Simulation summary

Crystal & System & Theory & Remark & Initial-state Ga 1s binding-energy shift (relative to its element's mean in the defect-free film) [eV] & Initial-state Ga 1s binding-energy shift (relative to the same atom without the defect) [eV] \\
\hline
amorphous Ga-Zn mixed oxide with a molar Ga-to-Zn ratio of 1:1 & Ga atom (bonded to 4 O; 2.74 Å from the defect) at an O vacancy holding two H (charge +2; as one H on metal and a hydroxyl; the missing O was bonded to 2 Ga and 1 Zn; nearest metals Ga at 1.8 Å, Zn at 2.2 Å, Ga at 2.9 Å, Zn at 3.1 Å and Ga at 3.2 Å) & r²SCAN & not checked against measurements; a learned potential made the glass; without the cell's charged background, about 0.2 eV higher per unit of positive charge; with the core hole its sign may differ & 0.82 & 0.14 \\
amorphous In-Ga mixed oxide with a molar In-to-Ga ratio of 1:2 & Ga atom (bonded to 4 O; 2.65 Å from the defect) at interstitial H (charge -1; as a hydroxyl; nearest metals Ga at 2.3 Å, Ga at 2.5 Å, Ga at 2.5 Å, Ga at 2.6 Å and In at 3.0 Å) & r²SCAN & not checked against measurements; a learned potential made the glass; metals trap two of the electrons, and in HSE06 such forms are almost never as stable as charge +1; includes a lasting rearrangement of the glass; without the cell's charged background, about 0.2 eV higher per unit of positive charge; with the core hole its sign may differ & -0.01 & 0.10 \\
amorphous InGaZnO_x (In/Ga/Zn molar ratio 1/4/1) & Ga atom (bonded to 4 O; 3.74 Å from the defect) at interstitial H (charge +1; as a hydroxyl; nearest metals Zn at 2.4 Å, Ga at 2.5 Å, Ga at 2.5 Å, In at 2.7 Å and In at 2.8 Å) & r²SCAN & not checked against measurements; a learned potential made the glass; without the cell's charged background, about 0.2 eV higher per unit of positive charge; with the core hole its sign may differ & 0.39 & 0.09 \\
non-crystalline Ga₂O₃ & Ga atom (bonded to 5 O; 3.82 Å from the defect) at interstitial H (charge -1; as H on metal; nearest metals Ga at 1.6 Å, Ga at 2.5 Å, Ga at 3.0 Å, Ga at 3.2 Å and Ga at 3.3 Å) & r²SCAN & not checked against measurements; a learned potential made the glass; usually not the lowest form at this charge; includes a lasting rearrangement of the glass; without the cell's charged background, about 0.2 eV higher per unit of positive charge; with the core hole its sign may differ & -0.19 & -0.16 \\
amorphous InGaZnO_x (In/Ga/Zn molar ratio 3/2/1) & Ga atom (bonded to 5 O; to 4 O without the defect; 3.65 Å from the defect) at interstitial H (charge -1; as a hydroxyl; nearest metals Ga at 2.4 Å, Ga at 2.5 Å, In at 2.6 Å, In at 2.9 Å and Ga at 3.3 Å) & r²SCAN & not checked against measurements; a learned potential made the glass; metals trap two of the electrons, and in HSE06 such forms are almost never as stable as charge +1; without the cell's charged background, about 0.2 eV higher per unit of positive charge; with the core hole its sign may differ & 0.19 & -0.07 \\
amorphous Ga-Zn mixed oxide with a molar Ga-to-Zn ratio of 2:1 & Ga atom (bonded to 4 O; 3.75 Å from the defect) at an O vacancy (charge +2; the missing O was bonded to 2 Ga and 1 Zn; nearest metals Zn at 2.2 Å, Ga at 2.7 Å, Ga at 3.3 Å, Ga at 3.5 Å and Zn at 3.5 Å) & r²SCAN & not checked against measurements; a learned potential made the glass; without the cell's charged background, about 0.2 eV higher per unit of positive charge; with the core hole its sign may differ & -0.29 & -0.09 \\
amorphous In-Ga mixed oxide with a molar In-to-Ga ratio of 1:5 & Ga atom (bonded to 5 O; 3.38 Å from the defect) at interstitial H (charge -1; as a hydroxyl; nearest metals Ga at 2.3 Å, Ga at 2.7 Å, Ga at 2.7 Å, Ga at 2.7 Å and In at 2.8 Å) & r²SCAN & not checked against measurements; a learned potential made the glass; metals trap two of the electrons, and in HSE06 such forms are almost never as stable as charge +1; includes a lasting rearrangement of the glass; without the cell's charged background, about 0.2 eV higher per unit of positive charge; with the core hole its sign may differ & -0.19 & 0.05 \\
amorphous In-Ga mixed oxide with a molar In-to-Ga ratio of 1:1 & Ga atom (bonded to 4 O; 2.87 Å from the defect) at an O vacancy (charge +2; the missing O was bonded to 3 Ga; nearest metals Ga at 2.2 Å, Ga at 2.2 Å, Ga at 2.8 Å, Ga at 2.9 Å and Ga at 3.5 Å) & r²SCAN & not checked against measurements; a learned potential made the glass; without the cell's charged background, about 0.2 eV higher per unit of positive charge; with the core hole its sign may differ & 0.03 & -0.07 \\
amorphous InGaZnO_x (In/Ga/Zn molar ratio 2/3/1) & Ga atom (bonded to 5 O and 1 H; to 6 O without the defect; 2.16 Å from the defect) at an O vacancy holding one H (charge +1; as H on metal; the missing O was bonded to 2 In and 2 Ga; nearest metals Ga at 1.9 Å, Ga at 2.2 Å, In at 2.4 Å, In at 2.4 Å and Zn at 3.5 Å) & r²SCAN & not checked against measurements; a learned potential made the glass; without the cell's charged background, about 0.2 eV higher per unit of positive charge; with the core hole its sign may differ & 0.02 & 0.35 \\
amorphous Ga-Zn mixed oxide with a molar Ga-to-Zn ratio of 1:5 & Ga atom (bonded to 4 O; 3.65 Å from the defect) at interstitial H (charge -1; as H on metal; nearest metals Zn at 1.6 Å, Zn at 1.8 Å, Zn at 3.1 Å, Zn at 3.2 Å and Ga at 3.3 Å) & r²SCAN & not checked against measurements; a learned potential made the glass; usually not the lowest form at this charge; without the cell's charged background, about 0.2 eV higher per unit of positive charge; with the core hole its sign may differ & 0.01 & -0.13 \\
amorphous Ga-Zn mixed oxide with a molar Ga-to-Zn ratio of 1:2 & Ga atom (with a share of the trapped electrons; neighbours O at 1.83, 1.89 and 1.90 Å; nearest metal Zn at 2.58 Å; 1.59 Å from the defect) at an O vacancy (charge 0; the missing O was bonded to 1 Ga and 2 Zn; nearest metals Zn at 1.3 Å, Ga at 1.6 Å, Zn at 1.7 Å, Zn at 3.4 Å and Ga at 3.5 Å) & r²SCAN & not checked against measurements; a learned potential made the glass; with the core hole its sign may differ & 0.02 & 0.50 \\
amorphous InGaZnO_x (In/Ga/Zn molar ratio 1/3/2) & Ga atom (bonded to 4 O; 3.70 Å from the defect) at an O vacancy (charge +2; the missing O was bonded to 1 In, 1 Ga and 2 Zn; nearest metals Ga at 1.9 Å, Zn at 2.3 Å, Zn at 2.3 Å, In at 2.8 Å and Zn at 3.4 Å) & r²SCAN & not checked against measurements; a learned potential made the glass; without the cell's charged background, about 0.2 eV higher per unit of positive charge; with the core hole its sign may differ & 0.45 & 0.46 \\
amorphous InGaZnO_x (In/Ga/Zn molar ratio 2/1/3) & Ga atom (bonded to 4 O; 3.50 Å from the defect) at an O vacancy holding one H (charge -1; as H on metal; the missing O was bonded to 1 Ga and 3 Zn; nearest metals Ga at 1.8 Å, Zn at 1.9 Å, Zn at 2.5 Å, Zn at 2.9 Å and Zn at 3.3 Å) & r²SCAN & not checked against measurements; a learned potential made the glass; it may ionize in a larger cell; metals trap two of the electrons, and in HSE06 such forms are almost never as stable as charge +1; without the cell's charged background, about 0.2 eV higher per unit of positive charge; with the core hole its sign may differ & -0.26 & -0.06 \\
amorphous Ga-Zn mixed oxide with a molar Ga-to-Zn ratio of 5:1 & Ga atom (bonded to 4 O; to 5 O without the defect; 2.27 Å from the defect) at an O vacancy holding one H (charge +1; as H on metal; the missing O was bonded to 3 Ga; nearest metals Ga at 1.9 Å, Ga at 2.0 Å, Ga at 2.3 Å, Ga at 3.4 Å and Ga at 3.4 Å) & r²SCAN & not checked against measurements; a learned potential made the glass; without the cell's charged background, about 0.2 eV higher per unit of positive charge; with the core hole its sign may differ & 0.34 & 0.38 \\
amorphous InGaZnO_x (In/Ga/Zn molar ratio 1/3/6) & Ga atom (bonded to 4 O; to 5 O without the defect; 2.17 Å from the defect) at an O vacancy (charge +2; the missing O was bonded to 1 In, 1 Ga and 2 Zn; nearest metals Ga at 2.2 Å, Zn at 2.2 Å, Zn at 2.3 Å, In at 2.5 Å and Zn at 2.9 Å) & r²SCAN & not checked against measurements; a learned potential made the glass; without the cell's charged background, about 0.2 eV higher per unit of positive charge; with the core hole its sign may differ & 0.10 & 0.16 \\
amorphous InGaZnO_x (In/Ga/Zn molar ratio 4/1/1) & Ga atom (bonded to 5 O; 3.75 Å from the defect) at an O vacancy (charge +2; the missing O was bonded to 4 In; nearest metals In at 2.0 Å, In at 2.6 Å, In at 2.6 Å, In at 2.7 Å and In at 3.6 Å) & r²SCAN & not checked against measurements; a learned potential made the glass; includes a lasting rearrangement of the glass; without the cell's charged background, about 0.2 eV higher per unit of positive charge; with the core hole its sign may differ & 0.10 & 0.09 \\
amorphous In-Ga-Zn oxide (In:Ga:Zn = 2:1:1) & Ga atom (with a share of the trapped electrons; neighbours O at 1.87, 1.95 and 1.96 Å; nearest metal In at 2.66 Å; 1.62 Å from the defect) at an O vacancy with one H 2.3 Å away (charge -1; as H on metal; the missing O was bonded to 1 In, 1 Ga and 1 Zn; the metals nearest to the vacant site are Ga at 1.6 Å, In at 1.8 Å, Zn at 2.6 Å, Zn at 2.9 Å and Ga at 3.4 Å) & r²SCAN & not checked against measurements; a learned potential made the glass; metals trap two of the electrons, and in HSE06 such forms are almost never as stable as charge +1; without the cell's charged background, about 0.2 eV higher per unit of positive charge; with the core hole its sign may differ & 0.05 & 0.09 \\
amorphous In-Ga-Zn oxide (In:Ga:Zn = 3:1:2) & Ga atom (bonded to 4 O; 2.86 Å from the defect) at an O vacancy (charge 0; the missing O was bonded to 3 In and 1 Ga; nearest metals In at 1.9 Å, In at 2.1 Å, In at 2.3 Å, Ga at 2.9 Å and Zn at 3.3 Å) & r²SCAN & not checked against measurements; a learned potential made the glass; with the core hole its sign may differ & 0.11 & 0.06 \\
InGaZnO₄ quenched into the amorphous state at 270 K ps⁻¹ & Ga atom (bonded to 4 O; 3.90 Å from the defect) at an O vacancy (charge +2; the missing O was bonded to 1 In and 2 Ga; nearest metals Ga at 2.0 Å, In at 2.1 Å, In at 2.8 Å, Ga at 3.0 Å and Ga at 3.1 Å) & r²SCAN & not checked against measurements; a learned potential made the glass; without the cell's charged background, about 0.2 eV higher per unit of positive charge; with the core hole its sign may differ & 0.60 & -0.06 \\
amorphous In-Ga oxide (In:Ga = 3:1) & Ga atom (bonded to 5 O; 2.43 Å from the defect) at an O vacancy (charge 0; the missing O was bonded to 3 In and 1 Ga; nearest metals In at 1.7 Å, In at 2.0 Å, Ga at 2.4 Å, In at 2.7 Å and In at 3.6 Å) & r²SCAN & not checked against measurements; a learned potential made the glass; with the core hole its sign may differ & 0.44 & 0.31 \\